1. amorphous HfO2 with 6.7 OH/nm², reaction C4H11O3Si* + H2O → Si(nBu)(OH)3 + OH* at a full inhibitor layer of butyltrihydroxysilane (bound by Si(nBu)(OH)3 + OH* → SiC4H11O3* + H2O; 4.2 per nm²), 1.19 nm² slab cell, gas phase at 10 Pa: transition-state theory on ωB97M-V//r2SCAN+rVV10 (remark: r2SCAN+rVV10 missed its lab check on layers' densities and losses; a higher saddle may lie on the way; a lower path may exist; one patch of a glass that a learned potential made; the loss may only thin the layer; the reference surface relaxed to a lower form) common logarithm of the net per-site reaction rate in s⁻¹ at 150 °C, competition from other reactions ignored -7.0, common logarithm of the net per-site reaction rate in s⁻¹ at 250 °C, competition from other reactions ignored -3.8, common logarithm of the net per-site reaction rate in s⁻¹ at 350 °C, competition from other reactions ignored -2.1, common logarithm of the net per-site reaction rate in s⁻¹ at 450 °C, competition from other reactions ignored -1.6
2. bare Ru(0001), reaction C8H18O3P* → C8H17* + HO3P* at a full inhibitor layer of octylphosphonic acid (bound by OctPO3H2 → PC8H18O3* + ½ H2; 5.7 per nm²), 1.57 nm² cell: transition-state theory on rev-vdW-DF2//r2SCAN+rVV10 (remark: r2SCAN+rVV10 missed its lab check on layers' densities and losses; a product that is written as adsorbed lies loose; faster ways of decomposing weren't searched; the product can fall back, so it assumes a further step that takes 1 s; the products may lie far above their lowest places; with estimated vibrations) common logarithm of the net per-site reaction rate in s⁻¹ at 150 °C, competition from other reactions ignored -20.8, common logarithm of the net per-site reaction rate in s⁻¹ at 250 °C, competition from other reactions ignored -14.3, common logarithm of the net per-site reaction rate in s⁻¹ at 350 °C, competition from other reactions ignored -11.0, common logarithm of the net per-site reaction rate in s⁻¹ at 450 °C, competition from other reactions ignored -9.4
3. clean W(110) surface, reaction Hf(MeCp)2Me2 → Hf(MeCp)Me2* + MeCp* (Hf(MeCp)2Me2 = dimethylbis(methylcyclopentadienyl)hafnium) at a full inhibitor layer of bis(dimethylamino)dimethylsilane (bound by SiMe2(NMe2)2 → SiC4H12N* + C2H6N*; 1.3 per nm²), 1.48 nm² slab cell, gas phase at 10 Pa: transition-state theory on optB88-vdW//r2SCAN+rVV10 (remark: not checked against measurements; from a constrained structure, not a true saddle; the final products' energy is unknown; the inhibitors move aside, over an unknown barrier; with estimated vibrations) common logarithm of the net per-site reaction rate in s⁻¹ at 150 °C, competition from other reactions ignored -51.7, common logarithm of the net per-site reaction rate in s⁻¹ at 250 °C, competition from other reactions ignored -42.5, common logarithm of the net per-site reaction rate in s⁻¹ at 350 °C, competition from other reactions ignored -36.1
4. Al2O3 (amorphous, 7.2 surface F per nm²), reaction Ru(dmbd)(CO)3 → Ru(dmbd)(CO)2* + CO (Ru(dmbd)(CO)3 = tricarbonyl(2,3-dimethylbutadiene)ruthenium), 1.11 nm² slab cell, gas phase at 10 Pa: transition-state theory on rev-vdW-DF2//r2SCAN+rVV10 (remark: this method missed its lab check on sticking probabilities; one patch of a glass that a learned potential made; the slab has a lower form) common logarithm of the net per-site reaction rate in s⁻¹ at 150 °C, competition from other reactions ignored -7.4, common logarithm of the net per-site reaction rate in s⁻¹ at 250 °C, competition from other reactions ignored -6.2, common logarithm of the net per-site reaction rate in s⁻¹ at 350 °C, competition from other reactions ignored -5.3, common logarithm of the net per-site reaction rate in s⁻¹ at 450 °C, competition from other reactions ignored -4.7
5. clean (100)-oriented TiN surface, reaction MoO2Cl2 → MoO2Cl* + Cl* at a full inhibitor layer of 1,2-ethanedithiol (bound by ethanedithiol → C2H5S2* + ½ H2; 3.4 per nm²), less one molecule per cell,, 1.78 nm² slab cell, gas phase at 10 Pa: transition-state theory on r2SCAN+rVV10 (remark: not checked against measurements; an unconfirmed saddle; other bonds change too; the product can fall back, so it assumes a further step that takes 1 s; the reference layer relaxed to a lower form; with estimated vibrations) common logarithm of the net per-site reaction rate in s⁻¹ at 250 °C, competition from other reactions ignored 3.1, common logarithm of the net per-site reaction rate in s⁻¹ at 400 °C, competition from other reactions ignored 3.2, common logarithm of the net per-site reaction rate in s⁻¹ at 550 °C, competition from other reactions ignored 2.8
6. clean Cu(111) surface, reaction Si2Cl6 → Si2Cl5* + Cl* at a full inhibitor layer of aniline (bound by aniline → C6H6N* + ½ H2; 5.4 per nm²), less one molecule per cell,, 1.48 nm² slab cell, gas phase at 10 Pa: transition-state theory on rev-vdW-DF2//r2SCAN+rVV10 (remark: not checked against measurements; an unconfirmed saddle; the inhibitors move aside, over an unknown barrier; the product can fall back, so it assumes a further step that takes 1 s; with estimated vibrations) common logarithm of the net per-site reaction rate in s⁻¹ at 250 °C, competition from other reactions ignored -26.4, common logarithm of the net per-site reaction rate in s⁻¹ at 400 °C, competition from other reactions ignored -23.3, common logarithm of the net per-site reaction rate in s⁻¹ at 550 °C, competition from other reactions ignored -21.3
7. bare Mo(110), reaction [C6H17N2Si]* + Mo(MeCp)(CO)2(NO) → [C6H17N2Si]Mo(MeCp)(CO)(NO)* + CO (Mo(MeCp)(CO)2(NO) = dicarbonyl(methylcyclopentadienyl)(nitrosyl)molybdenum) at a full inhibitor layer of bis(dimethylamino)dimethylsilane (bound by SiMe2(NMe2)2 → SiC6H17N2* + ½ H2; 2.0 per nm²), 1.54 nm² cell, gas at 10 Pa: transition-state theory on optB88-vdW//r2SCAN+rVV10 (remark: not checked against measurements; an unconfirmed saddle; the separated products may be too high; with estimated vibrations) common logarithm of the net per-site reaction rate in s⁻¹ at 150 °C, competition from other reactions ignored -20.7, common logarithm of the net per-site reaction rate in s⁻¹ at 250 °C, competition from other reactions ignored -17.6, common logarithm of the net per-site reaction rate in s⁻¹ at 350 °C, competition from other reactions ignored -15.4
8. amorphous SiO2 with 4.1 OH/nm², reaction Mo(CO)6 → Mo(CO)5* + CO at a full inhibitor layer of (dimethylamino)dimethyl(octyl)silane (bound by SiMe2(nOct)(NMe2) + H* → SiC10H23* + C2H7N; 2.8 per nm²), 1.45 nm² slab cell, gas phase at 10 Pa: transition-state theory on r2SCAN+rVV10 (remark: not checked against measurements; a higher saddle may lie on the way; an unconfirmed saddle; one patch of a glass that a learned potential made; the separated products may be too high; the slab has a lower form; with estimated vibrations) common logarithm of the net per-site reaction rate in s⁻¹ at 150 °C, competition from other reactions ignored -26.1, common logarithm of the net per-site reaction rate in s⁻¹ at 250 °C, competition from other reactions ignored -21.2, common logarithm of the net per-site reaction rate in s⁻¹ at 350 °C, competition from other reactions ignored -17.8
9. OH-terminated a-MoO3 (4.1 OH/nm²) as a model for molybdenum native oxide, reaction [C5H4N]H* + Ru(EtCp)2 → [C5H4N]Ru(EtCp)* + EtCpH (Ru(EtCp)2 = bis(ethylcyclopentadienyl)ruthenium) at a full inhibitor layer of pyridine (bound by pyridine → C5H4N* + H*; 2.0 per nm²), 1.46 nm² slab cell, gas phase at 10 Pa: transition-state theory on r2SCAN+rVV10 (remark: not checked against measurements; a structure isn't fully relaxed; from a constrained structure, not a true saddle; its electronic state is in doubt; one patch of a glass that a learned potential made; the separated products may be too high; with estimated vibrations) common logarithm of the net per-site reaction rate in s⁻¹ at 150 °C, competition from other reactions ignored -25.9, common logarithm of the net per-site reaction rate in s⁻¹ at 250 °C, competition from other reactions ignored -21.0, common logarithm of the net per-site reaction rate in s⁻¹ at 350 °C, competition from other reactions ignored -17.7
10. amorphous InGaZnO4 with 6.9 OH/nm², reaction O-H* + HfCp(NMe2)3 → O-Hf(NMe2)3* + CpH (HfCp(NMe2)3 = (cyclopentadienyl)tris(dimethylamido)hafnium), 1.16 nm² slab cell, gas phase at 10 Pa: transition-state theory on optB88-vdW//r2SCAN+rVV10 (remark: r2SCAN+rVV10 missed its lab check on sticking probabilities; a higher saddle may lie on the way; crowded by its periodic images; one patch of a glass that a learned potential made; the slab has a lower form) common logarithm of the net per-site reaction rate in s⁻¹ at 150 °C, competition from other reactions ignored 4.1, common logarithm of the net per-site reaction rate in s⁻¹ at 250 °C, competition from other reactions ignored 4.1, common logarithm of the net per-site reaction rate in s⁻¹ at 350 °C, competition from other reactions ignored 4.0, common logarithm of the net per-site reaction rate in s⁻¹ at 450 °C, competition from other reactions ignored 4.0
11. bare C54-TiSi2(001), reaction Ru(acac)3 → C15H20O6Ru* + H* (by C-H scission; Ru(acac)3 = tris(acetylacetonato)ruthenium), 1.57 nm² cell, gas at 10 Pa: transition-state theory on rev-vdW-DF2//r2SCAN+rVV10 (remark: this method missed its lab check on sticking probabilities; assumes that the H is carried off; crowded by its periodic images; other bonds change too; the adsorbed molecule has a nearly broken bond; the slab has a lower form) common logarithm of the net per-site reaction rate in s⁻¹ at 150 °C, competition from other reactions ignored 2.2, common logarithm of the net per-site reaction rate in s⁻¹ at 250 °C, competition from other reactions ignored 3.8, common logarithm of the net per-site reaction rate in s⁻¹ at 350 °C, competition from other reactions ignored 4.0, common logarithm of the net per-site reaction rate in s⁻¹ at 450 °C, competition from other reactions ignored 4.0